First-principles data

reaction Mo(N(CH3)2)(NH2)* → Mo(N(CH3)2)(NH)* + H* on Mo/N-terminated β-Mo2N(001)
functional: r²SCAN+rVV10//rev-vdW-DF2
remark: the same calculation in rev-vdW-DF2 missed its lab check
activation energy from the adsorbed reactant: 1.25 eV

decomposition of adsorbed CHNH to adsorbed CH and adsorbed NH on Si/Ti-terminated Ti5Si3(0001)
functional: optB88-vdW//rev-vdW-DF2
remark: not checked against measurements; the program warned about an electronic state
ΔE_rxn (species adsorbed separately): -1.17 eV

Al2Zn2La in I4/mmm, r2SCAN-relaxed structure
functional: r²SCAN with spin–orbit coupling
ρλ along the a axis at constant λ: 15.5 ×10⁻¹⁶ Ω m²
product of bulk resistivity and electron mean free path for current along c, with constant mean free path: 22.0 ×10⁻¹⁶ Ω m²
resistivity-mean free path product ρλ in the constant-λ approximation (from the orientationally averaged conductivity): 17.2 ×10⁻¹⁶ Ω m²

AlN, P dopant on an Al site (P_Al), net charge +2 per defect, number density 1 x 10^20/cm^3, scattering by free charge carriers excluded
functional: PBEsol (partly with r²SCAN force constants) + T-matrix and Boltzmann transport
remark: the same calculation in r2SCAN missed its lab check on dopants that give free carriers; the defect's scattering is probably a little low
average defect scattering rate of 2 THz phonons from the force-constant difference alone: 0.063 ns⁻¹
average defect scattering rate of 3 THz phonons from the force-constant difference alone: 0.44 ns⁻¹
average defect scattering rate of 4 THz phonons from the force-constant difference alone: 1.7 ns⁻¹
average defect scattering rate of 6 THz phonons from the force-constant difference alone: 15 ns⁻¹
average defect scattering rate of 8 THz phonons from the force-constant difference alone: 59 ns⁻¹
average defect scattering rate of 12 THz phonons from the force-constant difference alone: 61 ns⁻¹

amorphous carbon-doped silicon oxide (SiCOH) with a methyl/Si molar ratio of unity (represented by Si22C22O33H66), one H2 molecule, most favorable site in one cell, center to nearest glass atom 2.7 Å before insertion, shortest contact after insertion 2.54 Å for H–H
functional: rev-vdW-DF2 on r²SCAN+rVV10 geometries
remark: not checked against measurements; the glass is a bond-switching model
dissolution energy (referenced to the free gas, negative if favorable): -0.11 eV

ZnGaInO4 in P2/m, Ag dopant on a Ga site (Ag_Ga), Ga and Zn ordered in rows, charge -2, atom: Ga with 5 O at 1.87 to 1.99 Å, 3.2 Å from the defect
functional: DFT-r2SCAN
QTAIM atomic charge of Ga in the ground state: 1.93 e
defect-induced change in the Bader charge on gallium: 0.00 e

gaseous Al2Me6, name: trimethylaluminium dimer
functional: r²SCAN-D4//ωB97X-D3(BJ)
remark: not checked against measurements
EA (adiabatic, to the rearranged anion): 0.51 eV
vertical electron detachment energy of the rearranged anion: 2.61 eV

Hf(NMe2)4 adsorbed on hydroxylated wurtzite ZnO(10-10), with 3.0 terminal OH, 3.0 bridging OH and 3.0 H2O per nm², not dissociated, surface concentration 0.75E14 cm-2
functional: rev-vdW-DF2//r²SCAN+rVV10
remark: not checked against measurements; at best metastable, as a reacted form is lower in r2SCAN+rVV10
adsorption energy, negative when adsorption is favourable: -1.19 eV

gas-phase dissociative ionization e⁻ + BH2(NEtMe) → BH(NEtMe)⁺ + H + 2 e⁻
functional: CCSD(T)//ωB97X-D3(BJ)
remark: not checked against measurements
reaction threshold energy from thermochemistry at 0 K: 10.74 eV

AlTi in P4/mmm, unsupported (110) film with a thickness of 0.42 nm, made, indices of the four-atom cell, 3 atomic layers, both faces Al-terminated, 300 K, current along [001]
functional: RPBE on rescaled r²SCAN geometries
remark: not checked against measurements
Sharvin conductance per unit width with EF shifted by -0.2 eV: 4.38 G₀/nm
Sharvin conductance per unit width with EF shifted by -0.1 eV: 3.41 G₀/nm
Sharvin conductance per unit width with EF shifted by +0.1 eV: 3.35 G₀/nm
Sharvin conductance per unit width with EF shifted by +0.2 eV: 3.32 G₀/nm

the reaction SiFCH3* → SiCH3* + F* on Si-terminated CoSi2(111)
functional: harmonic transition-state theory on optB88-vdW//rev-vdW-DF2
remark: the same calculation in rev-vdW-DF2 missed its lab check on barriers
log10 of the rate constant of the forward reaction in s⁻¹ at 200 °C: 4.2
log10 of the rate constant of the forward reaction in s⁻¹ at 300 °C: 5.7
log10 of the rate constant of the forward reaction in s⁻¹ at 400 °C: 6.8
log10 of the reverse rate constant in s⁻¹ at 300 °C, per site at unit coverages: 7.9

the gas-phase dissociative ionization e⁻ + Sb(OMe)2 → Sb(OMe) + OCH3⁺ (rearranged) + 2 e⁻
functional: CCSD(T)//ωB97X-D3(BJ)
remark: not checked against measurements
reaction threshold energy from thermochemistry at 0 K: 10.04 eV